Simulation summary

Formula; Space group; Case; Theory; Result
Co3N; #182; substitutional O impurity at the N site, substitution level 1/6; HSE12; "electronic DOS in a window of about ±0.4 eV centered on the Fermi energy 0.137 states/eV per atom; degree of spin polarisation around E_F 26.45 %; cell spin magnetic moment 36.99 Bohr magnetons; maximum site-projected spin moment 2.286 Bohr magnetons"
ScGeSe; #129; neutral Se vacancy defect, 24-atom supercell; HSE06; electronic DOS in a window of about ±0.4 eV centered on the Fermi energy 0.226 states/eV per atom
La16SiSb11Bi4; #121; -; vdW-DF-cx; electronic DOS in a window of about ±0.4 eV centered on the Fermi energy 0.369 states/eV per atom
Hf2Zr2Co2In5; #10; -; PBEsol; electronic DOS in a window of about ±0.4 eV centered on the Fermi energy 0.538 states/eV per atom
theta-TaN; -; substitutional As impurity at the Ta site, substitution level 1/18; PBEsol; electronic DOS in a window of about ±0.4 eV centered on the Fermi energy 0.107 states/eV per atom
ZrRhCuSi2; I-4m2; neutral Zr-on-Rh antisite, 25-atom cell; SCAN; electronic DOS in a window of about ±0.4 eV centered on the Fermi energy 0.436 states/eV per atom
MnFe2Ni; #187; -; r2SCAN; "electronic DOS in a window of about ±0.4 eV centered on the Fermi energy 0.979 states/eV per atom; degree of spin polarisation around E_F -65.71 %; maximum site-projected spin moment 3.523 Bohr magnetons"
Nb4MoCN4; #156; neutral C vacancy defect, 40-atom supercell; MGGAC; electronic DOS in a window of about ±0.4 eV centered on the Fermi energy 0.243 states/eV per atom
TaNb6C3N4; Cm; O substituting for N (site 4 of 4), 1 in 12; PBEsol; electronic DOS in a window of about ±0.4 eV centered on the Fermi energy 0.445 states/eV per atom
Ba3Ru2O7; #139; neutral Ba vacancy defect (9-fold site), 24-atom supercell; HSE06; "electronic DOS in a window of about ±0.4 eV centered on the Fermi energy 0.145 states/eV per atom; degree of spin polarisation around E_F -82.19 %; maximum site-projected spin moment 1.629 Bohr magnetons"
Ba3Rh7B2; #12; -; r2SCAN+D3(BJ)+SOC; electronic DOS in a window of about ±0.4 eV centered on the Fermi energy 0.755 states/eV per atom
Mg2RuPt9; #123; neutral Pt vacancy defect (site 3 of 4), 24-atom supercell; SCAN; electronic DOS in a window of about ±0.4 eV centered on the Fermi energy 0.879 states/eV per atom
Hf4Nb2TiC7; #44; neutral Hf vacancy defect (site 1 of 4), 28-atom supercell; r2SCAN+SOC; electronic DOS in a window of about ±0.4 eV centered on the Fermi energy 0.226 states/eV per atom
Sc4WRu5; #123; -; r2SCAN; electronic DOS in a window of about ±0.4 eV centered on the Fermi energy 0.590 states/eV per atom
Mo2C; #162; substitutional B impurity at the C site (site 1 of 2), substitution level 1/9; BEEF-vdW; electronic DOS in a window of about ±0.4 eV centered on the Fermi energy 0.645 states/eV per atom
TaSn2; #153; substitutional As impurity at the Sn site, substitution level 1/18; r2SCAN; electronic DOS in a window of about ±0.4 eV centered on the Fermi energy 0.393 states/eV per atom
Mn4FeNi15; #123; -; EV93; "electronic DOS in a window of about ±0.4 eV centered on the Fermi energy 0.848 states/eV per atom; degree of spin polarisation around E_F -8.44 %; maximum site-projected spin moment 3.322 Bohr magnetons"
ordered NbWS2.5Te1.5; #156; -; LDA; electronic DOS in a window of about ±0.4 eV centered on the Fermi energy 0.492 states/eV per atom
AgCuIn4; Fmmm; Pd substituting for Cu, 1 in 4; r2SCAN+D3(BJ)-ATM; electronic DOS in a window of about ±0.4 eV centered on the Fermi energy 0.363 states/eV per atom
Pd3B; #62; substitutional Pt impurity at the Pd site (13-fold site), substitution level 1/24; vdW-DF2; electronic DOS in a window of about ±0.4 eV centered on the Fermi energy 0.381 states/eV per atom
Cu3Al; #59; -; vdW-DF3-opt1; electronic DOS in a window of about ±0.4 eV centered on the Fermi energy 0.306 states/eV per atom
Ca2Mg5Y; #139; neutral interstitial H atom, 32-atom supercell; LDA; electronic DOS in a window of about ±0.4 eV centered on the Fermi energy 0.624 states/eV per atom
La2ScRh4Ge3; #21; -; PBEsol; electronic DOS in a window of about ±0.4 eV centered on the Fermi energy 0.608 states/eV per atom
Zr3Au3Cu2; P-62m; Sc substituting for Zr, 1 in 9; PBEsol; electronic DOS in a window of about ±0.4 eV centered on the Fermi energy 0.866 states/eV per atom